{"formula": "AlTiAu2", "sg": "#123", "xc": "PBEsol+SOC", "magnetization M [μB per atom]": 0.2}
{"formula": "ordered Mo0.625W0.375", "sg": "#65", "xc": "rSCAN", "average DOS within approximately ±0.2 eV of the Fermi level [states/eV per atom]": 0.455}
{"formula": "In2Ir", "sg": "#12", "xc": "DFT-HSE06", "atomic volume [Å³/atom]": 20}
{"formula": "GaTiIr2", "sg": "#225", "xc": "DFT-r2SCAN", "average DOS within approximately ±0.2 eV of the Fermi level [states/eV per atom]": 1.235, "⟨v_F⟩ [10⁵ m/s]": 1.936, "Drude plasma energy ħω_p averaged over directions [eV]": 3.358, "direction-averaged ρλ [10⁻¹⁶ Ω m²]": 10.00}
{"formula": "Mo4TiNb3", "sg": "#123", "xc": "DFT-r2SCAN", "softest optical mode frequency at q = 0 (negative if unstable) [cm⁻¹]": 52.42}
{"formula": "Ag2HgGeSSe3", "sg": "Cm", "xc": "DFT-HSE06", "ΔE_f [eV atom⁻¹]": -0.3}
{"formula": "Ni2YSi2", "sg": "#139", "xc": "HISS", "calculated band gap E_g [eV]": 0.0}
{"formula": "ordered YHf0.5Ti0.5NO2", "sg": "#5", "xc": "DFT-PBEsol", "atomic volume [Å³/atom]": 12}